| compound | space group | method | remark | result |
|---|---|---|---|---|
| LaAu7Zn5 | Imm2 | r²SCAN | elastically unstable | crystal density 13.5 g/cm^3 |
| PdSrGeO5 | C2/c, #15 | HSE06 | - | computed E_gap 1.44 eV |